| Crystal | Symmetry | Functional | Lowest optical phonon frequency at Γ (imaginary shown as negative) [cm⁻¹] |
|---|---|---|---|
| rhombohedral AgGaOs2Zn4 | No. 166 | PET-MAD-S 1.6 (machine-learned potential) | 53.12 |